DFT results

Task: estimate the PBEsol result for vacancy-ordered double perovskite Rb2ZrCl6.
Answer: calculated lowest direct bandgap 3.536 eV

Task: estimate the vdW-DF-C09 result for a Cs2CaClI3(010) slab (Immm, No. 71) (6.0 Å film).
Answer: calculated lowest direct bandgap 4.492 eV